Relaxed structures from a DFT study of Sn on In's site next to a vacancy of In in InGaAs2 (P-4m2)

They can include metastable forms and reference structures, such as a clean host or a free molecule. Learned potentials proposed many of the starting structures, and made any amorphous part.

A periodic cell (As128Ga64In62Sn, charge -2), relaxed in DD-r2SCAN (8% exact exchange):
255
Lattice="-16.578 0 11.8196 16.578 0 11.8196 0 16.578 -11.8196" pbc="T T T"
As 0.046 14.531 -10.237
Ga -2.056 14.527 -8.887
In -4.134 12.445 -5.92
In 0.022 12.443 -5.924
As 0.01 6.212 -4.31
As -4.141 10.369 -4.322
As 0.005 10.367 -4.321
As 4.144 10.362 -4.318
As -8.305 14.513 -4.3
As -4.145 14.509 -4.314
As 0.004 14.509 -4.318
As 4.147 14.507 -4.324
As 8.291 14.509 -4.319
Ga -2.067 6.218 -2.96
Ga -6.218 10.378 -2.955
Ga -2.068 10.365 -2.96
Ga 2.077 10.352 -2.953
Ga -6.23 14.524 -2.956
Ga -2.07 14.509 -2.959
Ga 2.081 14.504 -2.96
Ga 6.216 14.502 -2.96
Ga -10.362 14.633 -2.873
As -2.068 8.291 -1.596
As 2.078 8.276 -1.594
As -6.23 12.444 -1.592
As -2.075 12.435 -1.594
As 2.074 12.43 -1.594
As 6.217 12.429 -1.594
In 0.039 4.13 -0.028
In -4.138 4.151 -0.005
In -8.293 8.304 0.005
In -4.144 8.295 -0.001
In 0.007 8.272 0.002
In 4.148 8.252 0.009
In -4.157 12.44 -0.004
In -0.001 12.429 -0.001
In 4.145 12.424 0.005
In 8.288 12.429 0.001
In -8.32 12.468 0
In -12.416 12.602 0.096
As -12.412 14.842 1.406
As 0.046 2.047 1.583
As -4.142 2.08 1.594
As -8.29 6.222 1.595
As -4.141 6.22 1.595
As 0.013 6.193 1.593
As 4.151 6.168 1.58
As 8.283 6.2 1.593
As 4.146 10.345 1.593
As -12.427 10.411 1.579
As -8.295 10.378 1.593
As -4.146 10.366 1.596
As 0.002 10.353 1.594
As 8.288 10.356 1.595
As 12.437 10.359 1.595
As -8.327 14.537 1.589
As -4.159 14.509 1.594
As -0.004 14.505 1.592
As 4.144 14.503 1.595
As 8.288 14.505 1.594
As 12.436 14.498 1.594
Ga -2.056 2.051 2.932
Ga 2.249 2.05 2.88
Ga 6.098 2.067 2.878
Ga -2.06 6.21 2.949
Ga -14.329 14.528 2.88
Ga -10.48 14.511 2.878
Ga -6.258 14.515 2.93
Ga -2.083 14.507 2.948
Ga -6.218 2.073 2.958
Ga -10.364 6.212 2.964
Ga -6.217 6.217 2.956
Ga 2.097 6.204 2.956
Ga 6.206 6.207 2.961
Ga 10.351 6.21 2.955
Ga -14.481 10.375 2.956
Ga -10.372 10.371 2.961
Ga -6.227 10.368 2.955
Ga -2.072 10.362 2.956
Ga 2.076 10.361 2.96
Ga 6.214 10.366 2.965
Ga 10.361 10.362 2.956
Ga 2.069 14.51 2.959
Ga 6.215 14.511 2.965
Ga 10.36 14.505 2.958
As -2.06 0 4.317
As 2.084 0 4.296
As -6.22 4.144 4.319
As -2.056 4.129 4.299
As 2.078 4.119 4.288
As 6.211 4.129 4.299
As -10.361 8.288 4.316
As -6.219 8.291 4.316
As -2.066 8.285 4.315
As 2.077 8.285 4.314
As 6.217 8.29 4.316
As 10.359 8.288 4.316
As -10.367 12.449 4.299
As -6.222 12.444 4.313
As -2.067 12.437 4.319
As 2.077 12.436 4.319
As 6.211 12.439 4.326
As 10.358 12.434 4.319
As 14.522 12.449 4.3
As -14.5 12.459 4.288
In -8.285 0 5.925
In -4.139 0 5.906
In 0.036 0 5.895
In 4.158 0 5.882
In 8.262 0 5.89
In -12.439 4.112 5.938
In -8.294 4.127 5.925
In -4.134 4.133 5.899
In 0.022 4.136 5.896
In 4.145 4.147 5.893
In 8.272 4.141 5.897
In -16.569 8.285 5.913
In -12.431 8.278 5.917
In -8.293 8.28 5.916
In -4.143 8.286 5.907
In 0.009 8.293 5.913
In 4.147 8.3 5.917
In 8.285 8.298 5.916
In 12.435 8.292 5.907
In -12.433 12.432 5.893
In -8.306 12.437 5.897
In -4.148 12.44 5.907
In 0.007 12.446 5.921
In 4.139 12.466 5.938
In 8.284 12.451 5.925
As -12.435 2.06 7.539
As -8.305 2.065 7.52
As -4.145 2.069 7.505
As 0.004 2.069 7.502
As 4.147 2.071 7.496
As 8.291 2.07 7.501
As 12.443 2.064 7.512
As -12.43 6.206 7.509
As -8.294 6.209 7.511
As -4.141 6.209 7.498
As 0.005 6.212 7.498
As 4.144 6.217 7.501
As 8.287 6.215 7.501
As 12.434 6.216 7.501
As -8.291 10.363 7.501
As -4.144 10.362 7.501
As 0.01 10.366 7.509
As 4.148 10.372 7.509
As 8.284 10.369 7.511
As -4.135 14.514 7.512
As 0.026 14.516 7.52
As 4.143 14.519 7.539
Ga -10.362 1.945 8.947
Ga -14.498 1.969 8.946
Ga -6.23 2.054 8.863
Ga -2.07 2.069 8.86
Ga 2.081 2.074 8.86
Ga 6.216 2.076 8.859
Ga 10.361 2.076 8.861
Ga -14.493 6.182 8.885
Ga -10.365 6.173 8.891
Ga -6.218 6.2 8.864
Ga -2.068 6.213 8.86
Ga 2.077 6.227 8.867
Ga 6.215 6.229 8.867
Ga 10.358 6.224 8.862
Ga -10.363 10.349 8.867
Ga -6.22 10.354 8.862
Ga -2.067 10.36 8.859
Ga 2.085 10.396 8.885
Ga 6.213 10.405 8.891
Ga -6.217 14.502 8.861
Ga -2.046 14.492 8.855
Ga 2.08 14.609 8.946
As -6.285 0 10.244
As -2.094 0 10.229
As 2.069 0 10.225
As 6.221 0 10.224
As 10.379 0 10.225
As -14.457 4.113 10.234
As -10.389 4.103 10.23
As -6.23 4.134 10.227
As -2.075 4.143 10.225
As 2.074 4.149 10.226
As 6.217 4.15 10.226
As 10.363 4.149 10.225
As 14.516 4.149 10.227
As -10.362 8.275 10.225
As -6.218 8.281 10.224
As -2.068 8.288 10.224
As 2.077 8.302 10.226
As 6.216 8.304 10.225
As 10.36 8.297 10.224
As -6.215 12.429 10.225
As -2.062 12.429 10.227
As 2.121 12.465 10.234
As 6.189 12.475 10.23
As -14.194 0 10.436
As -10.704 0 10.392
Sn -16.443 0 11.748
In -8.479 0 11.74
In -4.194 0 11.809
In -0.012 0 11.815
In 4.145 0 11.82
In 8.296 0 11.818
In 12.441 0 11.838
In -8.32 4.11 11.82
In -4.157 4.138 11.815
In -0.001 4.149 11.819
In 8.288 4.149 11.821
In 4.145 4.154 11.824
In -8.293 8.274 11.825
In -4.144 8.283 11.818
In 0.007 8.306 11.822
In 4.148 8.326 11.828
In -4.138 12.427 11.814
In 0.039 12.449 11.792
In -12.416 3.977 11.916
As -12.412 1.736 13.226
As -8.327 2.041 13.409
As -4.159 2.069 13.413
As -0.004 2.074 13.412
As 4.144 2.075 13.415
As 8.288 2.073 13.414
As -4.146 6.212 13.416
As 0.002 6.225 13.413
As 4.146 6.233 13.412
As 0.013 10.385 13.412
Ga -6.258 2.063 14.75
Ga -2.083 2.071 14.768
Ga 2.068 2.069 14.779
Ga 6.215 2.068 14.785
Ga -2.072 6.216 14.775
Ga 2.076 6.217 14.779
Ga -2.06 10.368 14.768
As -10.361 0 16.109
As -6.226 0 16.132
As -2.073 0 16.132
As 2.075 0 16.142
As 6.213 0 16.147
As 10.361 0 16.134
As -6.222 4.134 16.132
As -2.067 4.142 16.139
As 2.077 4.143 16.139
As 6.21 4.139 16.145
As -2.066 8.294 16.134
As 2.077 8.293 16.134
In -4.153 0 17.718
In -0.004 0 17.735
In -4.148 4.138 17.726
In 0.007 4.132 17.741
In 4.141 0 17.761
As 0.026 2.062 19.34
Ga -2.046 2.086 20.675
As -2.042 0 22.065

A periodic cell (As128Ga64In62Sn, charge -1, net moment 1 μB), relaxed in r2SCAN:
255
Lattice="-16.6121 0 11.8449 16.6121 0 11.8449 0 16.6121 -11.8449" pbc="T T T"
As 0.048 14.568 -10.238
Ga -2.045 14.551 -8.895
In 0.005 8.305 -5.92
In -4.153 12.471 -5.921
In 0.01 12.469 -5.926
In 4.152 12.455 -5.913
In 0.031 16.608 -5.94
In 4.152 16.61 -5.94
In 8.273 16.608 -5.94
As 0.01 6.226 -4.322
As -4.158 10.39 -4.324
As 0.001 10.387 -4.325
As 4.152 10.381 -4.314
As -8.345 14.545 -4.297
As -4.174 14.545 -4.315
As -0.006 14.542 -4.32
As 4.152 14.54 -4.32
As 8.311 14.542 -4.32
Ga -6.236 10.393 -2.957
Ga -2.078 10.383 -2.962
Ga 2.075 10.372 -2.953
Ga 6.23 10.372 -2.953
Ga -2.089 14.54 -2.961
Ga 2.075 14.532 -2.96
Ga 6.23 14.532 -2.96
Ga -6.262 14.557 -2.952
Ga -10.441 14.652 -2.925
As -2.074 8.304 -1.6
As 2.078 8.292 -1.596
As -6.255 12.47 -1.595
As -2.089 12.46 -1.598
As 2.073 12.454 -1.595
As 6.232 12.454 -1.595
In 0.034 4.13 -0.004
In -4.138 4.152 -0.002
In -8.297 8.316 0.005
In -4.148 8.307 0.004
In 0.003 8.291 0.004
In 4.152 8.256 0.009
In 4.152 12.443 0.002
In -8.321 12.493 0.026
In -4.17 12.465 0.001
In -0.008 12.456 -0.001
In 8.313 12.456 -0.001
Sn -12.46 12.588 0.084
As -12.46 14.849 1.394
As -4.133 2.077 1.6
As 0.058 2.069 1.609
As -8.299 6.235 1.595
As -4.145 6.229 1.603
As 0.011 6.216 1.599
As 4.152 6.166 1.587
As 8.294 6.216 1.599
As -12.46 10.408 1.585
As -8.302 10.395 1.6
As -4.152 10.388 1.603
As -0.003 10.377 1.595
As 4.152 10.358 1.592
As 8.307 10.377 1.595
As 12.457 10.388 1.603
As -4.173 14.542 1.599
As -0.01 14.537 1.594
As 4.152 14.532 1.592
As 8.315 14.537 1.594
As 12.477 14.542 1.599
As -8.355 14.568 1.607
Ga -2.036 2.071 2.942
Ga 2.213 2.083 2.902
Ga 6.091 2.083 2.902
Ga -14.422 14.539 2.902
Ga -10.498 14.538 2.902
Ga -6.262 14.551 2.95
Ga -6.218 2.075 2.959
Ga -10.376 6.239 2.955
Ga -6.224 6.229 2.965
Ga -2.061 6.226 2.963
Ga 2.092 6.216 2.967
Ga 6.212 6.216 2.967
Ga 10.366 6.226 2.963
Ga -14.552 10.411 2.975
Ga -10.368 10.411 2.975
Ga -6.227 10.39 2.969
Ga -2.072 10.386 2.967
Ga 2.076 10.377 2.956
Ga 6.229 10.377 2.956
Ga 10.377 10.386 2.967
Ga 14.532 10.39 2.969
Ga -2.087 14.541 2.959
Ga 2.072 14.542 2.954
Ga 6.232 14.542 2.954
Ga 10.392 14.541 2.959
As -2.065 0.005 4.325
As 2.091 -0.001 4.298
As -6.232 4.15 4.328
As -2.068 4.146 4.321
As 2.087 4.141 4.321
As 6.218 4.142 4.321
As -10.39 8.318 4.315
As -6.231 8.309 4.328
As -2.07 8.309 4.33
As 2.077 8.305 4.322
As 6.228 8.305 4.322
As 10.375 8.309 4.33
As -14.523 12.483 4.32
As -10.396 12.482 4.32
As -6.236 12.473 4.323
As -2.072 12.467 4.331
As 2.072 12.459 4.31
As 6.233 12.459 4.31
As 10.376 12.467 4.331
As 14.54 12.473 4.323
In -8.312 0.001 5.932
In -4.146 0.003 5.92
In -8.315 4.142 5.932
In -4.148 4.147 5.92
In 0.014 4.147 5.915
In 8.291 4.147 5.915
In 4.152 4.159 5.922
In -12.46 8.307 5.93
In -8.312 8.305 5.925
In -4.15 8.308 5.925
In 0.01 8.315 5.932
In 4.152 8.304 5.922
In 8.295 8.315 5.932
In 12.455 8.308 5.925
In -8.317 12.469 5.919
In -4.154 12.471 5.924
In 0.013 12.477 5.933
In 4.152 12.461 5.901
In 8.292 12.477 5.933
As -12.461 2.099 7.493
As -8.335 2.069 7.536
As -4.169 2.074 7.528
As -0.003 2.07 7.519
As 4.152 2.073 7.519
As 8.307 2.07 7.519
As 12.473 2.074 7.528
As -12.46 6.228 7.519
As -8.317 6.226 7.523
As -4.155 6.228 7.519
As -0.002 6.228 7.52
As 4.152 6.233 7.529
As 8.307 6.228 7.52
As 12.46 6.228 7.519
As -8.308 10.387 7.52
As -4.149 10.389 7.521
As 0.014 10.399 7.536
As 4.152 10.389 7.514
As 8.29 10.399 7.536
As -4.134 14.545 7.53
As 0.037 14.545 7.548
As 4.152 14.527 7.488
Ga -14.496 2.018 8.921
Ga -10.425 2.02 8.92
Ga -6.258 2.07 8.888
Ga -2.085 2.075 8.88
Ga 2.076 2.076 8.88
Ga 6.228 2.076 8.88
Ga 10.389 2.075 8.88
Ga -14.526 6.2 8.902
Ga -10.393 6.2 8.901
Ga -6.236 6.223 8.882
Ga -2.079 6.231 8.883
Ga 2.073 6.23 8.883
Ga 6.231 6.23 8.883
Ga 10.384 6.231 8.883
Ga 14.541 6.223 8.882
Ga -6.229 10.383 8.883
Ga -2.072 10.394 8.888
Ga 2.098 10.39 8.899
Ga 6.207 10.39 8.899
Ga -6.218 14.54 8.884
Ga -2.046 14.558 8.893
Ga 2.132 14.654 8.921
As 2.064 0 10.249
As 6.241 0 10.249
As -6.249 4.151 10.249
As -2.087 4.154 10.246
As 2.073 4.155 10.248
As 6.232 4.155 10.248
As 10.391 4.154 10.245
As 14.553 4.151 10.249
As -10.386 8.292 10.249
As -6.233 8.304 10.245
As -2.082 8.312 10.246
As 2.067 8.31 10.248
As 6.238 8.31 10.248
As 10.387 8.312 10.246
As -6.218 12.46 10.247
As -14.182 0.023 10.347
As -10.735 0.023 10.345
As -6.346 0.007 10.273
As -2.122 0.002 10.252
As 10.427 0.002 10.252
As -14.497 4.129 10.256
As -10.424 4.129 10.256
As -2.053 12.47 10.25
As 2.106 12.494 10.261
As 6.198 12.493 10.261
In -16.391 0.017 11.818
In -8.528 0.017 11.819
In -4.228 0.005 11.84
In -0.027 0.001 11.839
In 4.152 0.001 11.841
In 8.332 0.001 11.839
In 12.532 0.005 11.84
In -8.341 4.13 11.841
In -4.169 4.152 11.843
In -0.008 4.156 11.841
In 4.152 4.165 11.843
In 8.313 4.156 11.841
In -8.31 8.291 11.848
In -4.16 8.307 11.849
In -0.01 8.316 11.849
In 4.152 8.315 11.824
In -4.137 12.465 11.846
In -12.46 3.971 11.941
In 0.013 12.493 11.871
As -12.46 1.735 13.284
As -4.174 2.077 13.445
As -0.011 2.078 13.439
As 4.152 2.083 13.438
As 8.316 2.078 13.439
As -4.162 6.229 13.448
As -0.009 6.235 13.44
As 4.152 6.25 13.441
As -0.005 10.395 13.445
As -8.366 2.069 13.455
Ga -6.272 2.071 14.787
Ga -2.089 2.075 14.804
Ga 2.07 2.079 14.8
Ga 6.234 2.079 14.8
Ga -2.084 6.229 14.81
Ga 2.069 6.238 14.8
As -10.398 -0.001 16.143
As -6.243 0.005 16.17
As -2.077 0 16.172
As 2.073 0.003 16.162
As 6.231 0.004 16.162
As 10.382 0 16.173
As -6.239 4.146 16.166
As -2.075 4.15 16.173
As 2.071 4.161 16.156
As 6.234 4.161 16.156
As -2.077 8.309 16.172
As 2.083 8.318 16.16
In -4.161 0.003 17.765
In 0.004 0.001 17.777
In 4.152 0.014 17.765
In -4.159 4.147 17.765
In 0.007 4.142 17.777
In 4.152 4.162 17.75
As 0.027 2.069 19.381
Ga -2.05 2.07 20.733
As -1.962 0.007 22.118

A periodic cell (As128Ga64In62Sn, charge -2), relaxed in r2SCAN:
255
Lattice="-16.6121 0 11.8449 16.6121 0 11.8449 0 16.6121 -11.8449" pbc="T T T"
As 0.047 14.56 -10.257
Ga -2.06 14.557 -8.906
In -4.142 12.471 -5.933
In 0.023 12.468 -5.936
As 0.01 6.225 -4.318
As -4.149 10.39 -4.33
As 0.005 10.388 -4.33
As 4.152 10.383 -4.326
As -8.322 14.544 -4.307
As -4.154 14.539 -4.322
As 0.004 14.539 -4.325
As 4.156 14.537 -4.332
As 8.308 14.538 -4.327
Ga -2.072 6.231 -2.967
Ga -6.231 10.4 -2.961
Ga -2.072 10.386 -2.966
Ga 2.081 10.373 -2.959
Ga -2.074 14.539 -2.965
Ga 2.085 14.534 -2.966
Ga 6.228 14.532 -2.966
Ga -6.243 14.554 -2.962
Ga -10.384 14.663 -2.879
As -2.073 8.308 -1.6
As 2.082 8.293 -1.598
As -6.243 12.47 -1.597
As -2.079 12.461 -1.599
As 2.078 12.455 -1.598
As 6.229 12.454 -1.598
In 0.04 4.138 -0.028
In -4.147 4.16 -0.005
In -8.31 8.322 0.005
In -4.152 8.312 -0.001
In 0.007 8.289 0.002
In 4.157 8.268 0.009
In 4.154 12.449 0.005
In -8.337 12.494 0
In -4.165 12.466 -0.004
In -0.001 12.454 -0.001
In 8.306 12.454 0.001
In -12.442 12.63 0.097
As -12.437 14.879 1.408
As -4.15 2.084 1.598
As 0.047 2.053 1.588
As -8.307 6.235 1.6
As -4.149 6.232 1.599
As 0.013 6.206 1.597
As 4.159 6.178 1.584
As 8.3 6.212 1.597
As -12.453 10.434 1.584
As -8.312 10.4 1.597
As -4.155 10.388 1.601
As 0.001 10.375 1.598
As 4.154 10.366 1.597
As 8.305 10.377 1.6
As 12.463 10.38 1.599
As -4.168 14.539 1.598
As -0.004 14.535 1.596
As 4.152 14.533 1.6
As 8.306 14.535 1.598
As 12.462 14.528 1.598
As -8.345 14.567 1.593
Ga -2.06 2.055 2.939
Ga 2.254 2.053 2.886
Ga 6.111 2.07 2.883
Ga -10.501 14.542 2.883
Ga -6.271 14.545 2.937
Ga -14.358 14.559 2.886
Ga -6.23 2.077 2.964
Ga -10.385 6.225 2.971
Ga -6.23 6.229 2.963
Ga -2.064 6.223 2.955
Ga 2.101 6.216 2.962
Ga 6.219 6.22 2.967
Ga 10.373 6.223 2.961
Ga -14.511 10.396 2.962
Ga -10.394 10.393 2.967
Ga -6.24 10.39 2.961
Ga -2.076 10.384 2.962
Ga 2.08 10.382 2.966
Ga 6.227 10.387 2.971
Ga 10.382 10.383 2.963
Ga -2.088 14.537 2.954
Ga 2.073 14.54 2.966
Ga 6.228 14.541 2.971
Ga 10.382 14.535 2.964
As -2.064 0 4.325
As 2.088 0 4.304
As -2.06 4.137 4.308
As 2.083 4.127 4.295
As 6.223 4.137 4.306
As -6.233 4.153 4.327
As -10.383 8.305 4.325
As -6.232 8.308 4.325
As -2.071 8.302 4.323
As 2.082 8.302 4.322
As 6.229 8.307 4.325
As 10.38 8.305 4.325
As -14.529 12.486 4.295
As -10.389 12.476 4.306
As -6.235 12.47 4.321
As -2.072 12.462 4.328
As 2.081 12.461 4.327
As 6.224 12.464 4.334
As 10.379 12.46 4.327
As 14.552 12.475 4.308
In -8.303 0 5.938
In -4.148 0 5.919
In 0.036 0 5.909
In 4.167 0 5.895
In 8.279 0 5.903
In -12.464 4.121 5.95
In -8.311 4.135 5.938
In -4.142 4.141 5.912
In 0.023 4.144 5.908
In 8.289 4.15 5.91
In 4.154 4.155 5.906
In -16.604 8.302 5.925
In -12.457 8.295 5.93
In -8.31 8.297 5.929
In -4.152 8.303 5.919
In 0.009 8.311 5.925
In 4.156 8.317 5.93
In 8.302 8.315 5.929
In 12.46 8.31 5.919
In -12.458 12.457 5.906
In -8.323 12.463 5.91
In -4.157 12.466 5.919
In 0.008 12.472 5.934
In 4.148 12.491 5.95
In 8.301 12.477 5.938
As -8.323 2.068 7.537
As -4.154 2.074 7.523
As 0.004 2.074 7.519
As 4.156 2.075 7.513
As 8.308 2.074 7.518
As 12.469 2.068 7.529
As -12.455 6.219 7.526
As -8.311 6.221 7.528
As -4.149 6.222 7.515
As 0.005 6.224 7.515
As 4.152 6.229 7.518
As 8.304 6.228 7.518
As 12.459 6.229 7.518
As -8.308 10.385 7.518
As -4.153 10.383 7.518
As 0.01 10.388 7.526
As 4.157 10.393 7.526
As 8.301 10.391 7.528
As -4.144 14.544 7.529
As 0.027 14.546 7.538
As -12.461 2.064 7.556
As 4.152 14.548 7.556
Ga -6.243 2.059 8.882
Ga -2.074 2.073 8.879
Ga 2.085 2.079 8.879
Ga 6.228 2.081 8.878
Ga 10.383 2.08 8.88
Ga -14.523 6.194 8.904
Ga -10.387 6.186 8.91
Ga -6.231 6.212 8.883
Ga -2.072 6.226 8.879
Ga 2.081 6.24 8.886
Ga 6.228 6.242 8.886
Ga 10.38 6.237 8.881
Ga -10.384 10.371 8.886
Ga -6.233 10.375 8.881
Ga -2.072 10.381 8.878
Ga 2.089 10.418 8.904
Ga 6.225 10.426 8.91
Ga -6.23 14.532 8.88
Ga -2.05 14.522 8.874
Ga -10.384 1.949 8.966
Ga -14.527 1.972 8.966
Ga 2.085 14.64 8.966
As 2.073 0 10.246
As 6.234 0 10.245
As 10.4 0 10.246
As -6.243 4.142 10.248
As -2.08 4.152 10.246
As 2.078 4.157 10.247
As 6.229 4.158 10.247
As 10.384 4.158 10.246
As 14.546 4.158 10.248
As -10.383 8.291 10.246
As -6.231 8.298 10.245
As -2.073 8.305 10.245
As 2.082 8.319 10.247
As 6.229 8.321 10.246
As 10.382 8.315 10.245
As -6.228 12.455 10.246
As -2.066 12.455 10.248
As -6.299 0 10.265
As -2.1 0 10.25
As -14.485 4.121 10.255
As -10.411 4.111 10.251
As 2.127 12.492 10.255
As 6.201 12.501 10.251
As -10.731 0 10.414
As -14.215 0 10.46
Sn -16.475 0 11.773
In -8.499 0 11.764
In -4.203 0 11.834
In -0.013 0 11.84
In 4.153 0 11.845
In 8.314 0 11.843
In -8.337 4.119 11.845
In -4.165 4.147 11.84
In -0.001 4.158 11.844
In 4.154 4.164 11.85
In 8.306 4.158 11.846
In -8.31 8.291 11.85
In -4.152 8.3 11.843
In 0.007 8.323 11.847
In -4.147 12.453 11.839
In 0.04 12.475 11.816
In 12.468 0 11.863
In -12.442 3.982 11.942
In 4.157 8.344 11.854
As -12.437 1.733 13.253
As -8.345 2.045 13.438
As -4.168 2.073 13.443
As -0.004 2.078 13.441
As 4.152 2.08 13.445
As 8.306 2.078 13.443
As -4.155 6.224 13.445
As 0.002 6.238 13.443
As 4.154 6.247 13.442
As 0.013 10.407 13.442
Ga -6.271 2.068 14.781
Ga -2.088 2.076 14.799
Ga 2.073 2.073 14.81
Ga 6.228 2.072 14.816
Ga -2.076 6.229 14.807
Ga 2.08 6.23 14.811
Ga -2.064 10.39 14.8
As -10.382 0 16.143
As -6.239 0 16.166
As -2.077 0 16.165
As 2.08 0 16.175
As 6.226 0 16.181
As 10.382 0 16.168
As -6.235 4.142 16.166
As -2.072 4.15 16.172
As 6.224 4.148 16.179
As 2.081 4.151 16.172
As -2.071 8.311 16.168
As 2.082 8.31 16.167
In -4.162 0 17.756
In -0.004 0 17.773
In 4.15 0 17.799
In -4.157 4.147 17.764
In 0.007 4.14 17.779
As 0.027 2.066 19.383
Ga -2.05 2.091 20.719
As -2.047 0 22.111
